First-principles data

Crystal; Functional; Result
GaSb system at a strain level of +1.3 percent; golden rule with model ε(q) on k·p from HSE with spin-orbit coupling, exact exchange interpolated by composition; log10 of the direct eeh Auger coefficient -29.13 cm⁶/s
AlIn₃As₄ system at a strain level of +1.1 percent; VASP (HSE06, coarse mesh); "log10 of the direct eeh Auger coefficient -30.03 cm⁶/s; log₁₀ Cp (direct Auger) -28.48 cm⁶/s; height of the lowest X or L conduction-band minimum 0.821 eV"
Ga₂AsSb system at a strain level of +2 percent; golden rule with model ε(q) on k·p from HSE with spin-orbit coupling, exact exchange interpolated by composition; "log10 of the direct eeh Auger coefficient -28.51 cm⁶/s; log₁₀ Cp (direct Auger) -28.50 cm⁶/s"
In2AsP at +1.8% strain; VASP (HSE06, coarse mesh); "log10 of the direct eeh Auger coefficient -29.63 cm⁶/s; height of the lowest X or L conduction-band minimum 0.990 eV"